## amorphous In-Ga-O with In:Ga = 1:2, O atom (bonded to 2 In and 2 Ga; 2.60 Å from the defect) at an O vacancy (charge 0; the missing O was bonded to 3 In and 1 Ga; nearest metals In at 1.7 Å, Ga at 2.1 Å, In at 2.3 Å, In at 2.4 Å and Ga at 3.0 Å)
HSE06 on r2SCAN geometries results
remark: such values missed their lab check; a learned potential made the glass; the sign means little, as η is near 1
¹⁷O NMR quadrupolar coupling parameter C_Q: -2.21 MHz

## amorphous 3:2:1 indium-gallium-zinc oxide, O atom (bonded to 2 In, 1 Ga and 1 Zn; to 3 In and 1 Ga without the defect; 2.39 Å from the defect) at interstitial H (charge -1; as H on metal; nearest metals In at 1.9 Å, In at 2.2 Å, In at 2.7 Å, In at 2.8 Å and Ga at 2.9 Å)
DFT-r2SCAN results
remark: such values missed their lab check; a learned potential made the glass; usually not the lowest form at this charge
¹⁷O NMR quadrupolar coupling parameter C_Q: 3.40 MHz
ηQ: 0.79